Computed values

PBEsol run on cubic Fe [Im-3m, no. 229], tensile axis ∥ [111], all other σ_ij = 0 finished: magnetic moment per 1-atom cell at 12.5% tensile strain = 2.24 Bohr magnetons, magnetic moment per 1-atom cell at 15% tensile strain = 2.26 Bohr magnetons, magnetic moment per 1-atom cell at 17.5% tensile strain = 2.27 Bohr magnetons, magnetic moment per 1-atom cell at 20% tensile strain = 2.29 Bohr magnetons, magnetic moment per 1-atom cell at 22.5% tensile strain = 2.3 Bohr magnetons